First-principles data

| Compound | Space group | System | Method | Remark | Result |
|---|---|---|---|---|---|
| ordered Si$_{0.5}$Sn$_{0.5}$ | R$\bar{3}$m | - | PET-OMat-S (machine-learned potential) | - | volume 27.6 Å³/atom |
| SrSbSe$_2$F | P4/nmm | -2.4% (001) biaxial strain | SevenNet-l3i5+D3(BJ) (machine-learned potential) | - | volume 23.1 Å³/atom |
| PdNiSi | P$\bar{6}$2m | +1.5% uniaxial strain parallel to [0001] | PBEsol | doubtful | energy relative to the unstrained cell 0.770 meV/atom |
| Mn2CoNi | P2/m | -2.4% biaxial strain in the (001) plane | r²SCAN | - | computed band gap 0.00 eV |
| PdNiGeSi | Pmn21 | - | PET-OMat-S (machine-learned potential) | - | volume 14.4 Å³/atom |
| Li$_2$Sr$_2$CTe | Pmn2$_1$ | -1.6% uniaxial strain parallel to [100] | PET-OMat-S (machine-learned potential) | - | volume 22.9 Å³/atom |
| ordered MoSe$_{0.25}$Te$_{1.75}$ | P3m1 | +0.5% uniaxial strain parallel to [1$\bar{1}$00] | rev-vdW-DF2 | - | mean transverse strain -0.113 % |
| KScZr$_2$O$_6$ | Amm2 | - | PBEsol | - | hole mass (harmonic mean over directions) 1.798 m_e |
| lanthanum pentaphosphide | P2$_1$/m | +0.75% (001) biaxial strain | PBEsol | doubtful: this method may have relaxed the cell to another structure than the given one | longest distance from La to its first shell of neighbours 3.295 Å; strain normal to the (001) plane -0.318 % |
| ordered Cd$_{0.75}$Hg$_{0.25}$Te | Cm | -1% (100) biaxial strain | PBEsol | - | volume 33.9 Å³/atom |
| ThCu2Si2 | P4/nmm | - | PBEsol | - | density of states within about 0.2 eV of the Fermi level 0.286 states/eV per atom; shear modulus (Hill average) 69.67 GPa; Young's modulus (Hill average) 179.4 GPa; elastic constant C11 219.9 GPa; elastic constant C12 79.62 GPa; elastic constant C13 118.4 GPa |
| ZrSiC$_2$ | P3m1 | - | PBE | doubtful: the gap is so narrow that the bands may be inverted | mean electron effective mass 0.58 m_e |
| Ba2HfO4 | I4/mmm | -2% uniaxial strain along [001] | PET-OMat-S (machine-learned potential) | without LO-TO splitting | highest zone-center phonon frequency 560 cm-1 |
| ordered Hf$_{0.5}$Zr$_{0.5}$C | R$\bar{3}$m | +2.4% equibiaxial strain in (11$\bar{2}$0), other strain components zero | PBEsol | - | mean distance to the nearest neighbour 2.341 Å; shortest distance from Zr to its first shell of neighbours 2.360 Å; longest distance from Zr to its first shell of neighbours 2.387 Å |
| Ga$_4$Te$_2$SeS | - | two-dimensional crystal, under an in-plane biaxial strain of +2.4% | PBEsol | - | energy relative to the unstrained cell 8.658 meV/atom; mean in-plane stress, positive in tension 1.821 N/m |
| Ni$_2$InSb | Immm | at a pressure of 6 GPa | PBE | - | longest distance from Ni to its first shell of neighbours 3.153 Å; change in volume -5.109 % |
| Cu15Al4 | P4/mmm | +4.5% biaxial strain in the (001) plane, other dimensions held | LDA | - | density of states within about 0.4 eV of the Fermi level 0.316 states/eV per atom; energy relative to the unstrained cell 45.47 meV/atom; mean in-plane stress, positive in tension 12.15 GPa |
| ordered In$_{0.75}$Ga$_{0.25}$P | Pmm2 | +3% equibiaxial strain in (001), other strain components zero | PET-MAD-S 1.6 (machine-learned potential) | - | energy relative to the unstrained cell 19.08 meV/atom; mean in-plane stress, positive in tension 3.966 GPa |
| Ca3Ni4Ga4 | I-43m | - | PBE | - | formation energy -0.49 eV/atom |
| ordered AlP$_{0.25}$As$_{0.75}$ | Cm | - | PBEsol | - | static dielectric constant 11.3 |
| SrAgNiAs$_2$ | I$\bar{4}$m2 | - | MACE-MPA-0 (machine-learned potential) | without LO-TO splitting | highest zone-center phonon frequency 184 cm-1 |
| WMo$_2$VS$_8$ | Imm2 | [001], [010] shear strain component = +1.5% | GFN1-xTB (tight binding) | doubtful: it relaxed to a cell whose proportions differ from the given one's by over 8% | density of states within about 0.4 eV of the Fermi level 0.393 states/eV per atom; energy relative to the unstrained cell 0.062 meV/atom; shear stress 0.072 GPa |
| BiNb$_2$Ge$_2$Sb | P4mm | -1.6% (100) biaxial strain | PBEsol | - | density of states within about 0.2 eV of the Fermi level 0.286 states/eV per atom; energy relative to the unstrained cell 7.987 meV/atom; mean in-plane stress, positive in tension -4.050 GPa |
| GeSi$_2$O$_6$ | C2 | -0.8% (100) biaxial strain | HSE06@PBE | - | computed band gap 6.70 eV |
| Zn$_2$GeP$_2$Cl$_2$ | C2 | - | HSE06@PBE | - | computed smallest direct gap 1.456 eV |
| Li$_2$NbBiO$_6$ | R3 | -1.6% uniaxial strain parallel to [1$\bar{1}$00] | PBEsol | - | mean electron effective mass 0.61 m_e |
| Al2NP | P3m1 | - | LDA | - | shear modulus (Hill average) 59.80 GPa; Young's modulus (Hill average) 153.6 GPa; elastic constant C11 192.0 GPa; elastic constant C12 81.57 GPa; elastic constant C13 67.41 GPa; elastic constant C33 256.4 GPa |
| Ag$_2$Ta$_2$P$_3$Cl$_3$ | Amm2 | - | MACE-MPA-0 (machine-learned potential) | - | formation energy -0.42 eV/atom |
| Sn$_2$S$_2$SeTe | P3m1 | - | PBE+D3(BJ) | - | formation energy -0.34 eV/atom |
| LiLaHfZrO$_6$ | I$\bar{4}$ | - | r²SCAN | - | formation energy -3.51 eV/atom |
| rock-salt lithium hydride | - | [110], [001] shear strain component = +1.8% | MACE-MPA-0 (machine-learned potential) | - | energy relative to the unstrained cell 0.397 meV/atom; shear stress 0.897 GPa |
| ordered Sn$_{0.625}$Si$_{0.375}$ | P1 | - | revTPSS | - | computed band gap 0.00 eV |